Computed values

With harmonic transition-state theory on RPBE//rev-vdW-DF2, we obtain for the reaction MoH2Cp2* → MoHCp2* + H* on Mo(110) precovered with 11.4 O per nm² (cell cross-section 1.75 nm^2) (remark: the layer has a lower arrangement that the search missed; the barrier may be far too high, as the path may not begin at the reactant's lowest pose; the layer rearranges into a higher form than its reference, and a lower one may exist; a lower path, on which other bonds change too, may exist; may be too fast, as any rise to the separated fragments isn't counted; the reactant is unbound in this method, so this means little) a log10 k_f(200 °C) in s⁻¹ of -9.5, a log10 k_f(300 °C) in s⁻¹ of -5.4 and a log10 k_f(400 °C) in s⁻¹ of -2.6.
Calculations on the CH3C(CH)CH2* + O* → CH2C(CH)CH2* + OH* step on the (10-15) surface of Ru with harmonic transition-state theory on rev-vdW-DF2 (remark: this method missed its lab check on barriers) yield a log10 of the forward rate coefficient in s⁻¹ per surface site at 200 °C, for unit coverages of the reactants of -1.8, a log10 of the forward rate coefficient in s⁻¹ per surface site at 300 °C, for unit coverages of the reactants of 0.6, a log10 of the forward rate coefficient in s⁻¹ per surface site at 400 °C, for unit coverages of the reactants of 2.4 and a log₁₀(k_−1/s⁻¹), reverse step, per site with θ = 1 for each reacting adsorbate, T = 300 °C of -1.7.
Calculations on cyclo[CH(SiH3)CHCHCHCH]* → cyclo[CH(SiH2)CHCHCHCH]* + H* on C54-type TiSi2(111) with Si termination with harmonic transition-state theory on optB88-vdW//rev-vdW-DF2 (remark: the same calculation in rev-vdW-DF2 missed its lab check on barriers) yield a log10 k_f(200 °C) in s⁻¹ of 11.1, a log10 k_f(300 °C) in s⁻¹ of 11.3, a log10 k_f(400 °C) in s⁻¹ of 11.5, a log₁₀(k_−1/s⁻¹), reverse step, per site with θ = 1 for each reacting adsorbate, T = 300 °C of 9.3 and a log10 of the reaction probability per gas-surface collision at 300 °C of -0.4.
Calculations on the decomposition of surface-bound Ta(CH2)(CH3)2Cl2 to surface-bound Ta(CH3)2Cl2 and CH2 on aluminum-terminated Al3Ta(110) with harmonic transition-state theory on RPBE//rev-vdW-DF2 yield a log10 k_f(200 °C) in s⁻¹ of 6.9, a log10 k_f(300 °C) in s⁻¹ of 7.8, a log10 k_f(400 °C) in s⁻¹ of 8.4 and a log₁₀(k_−1/s⁻¹), reverse step, per site with θ = 1 for each reacting adsorbate, T = 300 °C of 3.9.
With harmonic transition-state theory on rev-vdW-DF2, we obtain for the reaction CH3CH(a) → CH3C(a) + H(a) on Al-terminated γ-TiAl(110) (remark: this method missed its lab check on barriers) a log10 k_f(200 °C) in s⁻¹ of 10.2, a log10 k_f(300 °C) in s⁻¹ of 10.8, a log10 k_f(400 °C) in s⁻¹ of 11.2 and a log₁₀(k_−1/s⁻¹), reverse step, per site with θ = 1 for each reacting adsorbate, T = 300 °C of 5.8.
Calculations on the surface reaction SiH2N(C(CH3)(NCH3))(CH3)(ads) → SiHN(C(CH3)(NCH3))(CH3)(ads) + H(ads) on δ-Ni2Si(100) (Ni termination, b < a < c setting) with harmonic transition-state theory on rev-vdW-DF2 (remark: this method missed its lab check on barriers) yield a log10 k_f(200 °C) in s⁻¹ of 10.3, a log10 k_f(300 °C) in s⁻¹ of 10.8, a log10 k_f(400 °C) in s⁻¹ of 11.2 and a log₁₀(k_−1/s⁻¹), reverse step, per site with θ = 1 for each reacting adsorbate, T = 300 °C of 10.4.
Calculations on the reaction RhCl(PF3)2* + AlCl2* → Rh(PF3)2* + AlCl3* on Al/Rh-terminated RhAl(110) with harmonic transition-state theory on rev-vdW-DF2 (remark: this method missed its lab check on barriers; a lower minimum lies just before the saddle) yield a log10 of the forward rate coefficient in s⁻¹ per surface site at 200 °C, for unit coverages of the reactants of 13.0, a log10 of the forward rate coefficient in s⁻¹ per surface site at 300 °C, for unit coverages of the reactants of 13.0 and a log10 of the forward rate coefficient in s⁻¹ per surface site at 400 °C, for unit coverages of the reactants of 12.9.
Calculations on the reaction Ni(CH2CHCH2)(Cp)* → Ni(cyclo[CCHCHCHCH])(CH2CHCH2)* + H* on Al/Ni-terminated NiAl(110) precovered with 12.8 Al per nm² (0.94 nm² cell) with harmonic transition-state theory on optB88-vdW//rev-vdW-DF2 (remark: the same calculation in rev-vdW-DF2 missed its lab check on clean surfaces' barriers) yield a log10 k_f(200 °C) in s⁻¹ of 2.4, a log10 k_f(300 °C) in s⁻¹ of 4.3, a log10 k_f(400 °C) in s⁻¹ of 5.5 and a log10 of the reaction probability per gas-surface collision at 300 °C of -5.9.